DFT results

| Formula | Space group | Case | Functional | Density of states within about 0.4 eV of the Fermi level [states/eV per atom] |
|---|---|---|---|---|
| monoclinic ordered Hf0.25Zr0.75Se0.25Te1.75 | Pm, #6 | As_Te (site 5 of 7), 1-in-14 replacement | HISS | 0.154 |